Computed values

formula; space group; case; functional; result
AlAg8; P-31m; spin-orbit: if heavy; phonons alone in r²SCAN, at 300 K; "intrinsic (phonon-limited) resistivity ρ_e-ph at room temperature (r²SCAN plus SOC correction, if any) 4.41 μΩ cm; electron mean free path at room temperature 24.1 nm"
Nb5Ba2O9; P4/mmm; spin-orbit: if heavy; phonons alone in r²SCAN, at 300 K; "intrinsic (phonon-limited) resistivity ρ_e-ph at room temperature (r²SCAN plus SOC correction, if any) 23.87 μΩ cm; conduction-electron mean free path at room temperature calculated with r2SCAN plus any correction for spin-orbit interaction 14.1 nm"